First-principles data

Q: What does r2SCAN+D3(BJ) give for Li2NaRbS2 (space group P4mm)?
A: The volume is 21.3 Å³ per atom.

Task: estimate the r2SCAN meta-GGA result for BeCa2N2 (space group I4/mmm).
Answer: volume 14.4 Å³ per atom